When orthorhombic elemental sulfur (S) (#23) is calculated with a fit to the RPA's screening (on r2SCAN's bands), the inverse range of the screening is 1.21 Å⁻¹.